Computed values

formula  symmetry  case  functional  remark  result
rhombohedral In2 P1 Sb1  R3m, rhombohedral  neutral phosphorus on the antimony site (PSb), 28-atom cell  DFT (PBE)  doubtful  mean density of states in a window of roughly ±0.4 eV centred on E_F 0.042 states/eV per atom
BaSrZrRuO6  Pmmm  -  MACE-MPA-0 (machine-learned potential)  -  Hill-averaged shear modulus G_H 67.56 GPa; E_VRH 177.4 GPa; ω_max(Γ) of the simulation cell 713.7 cm-1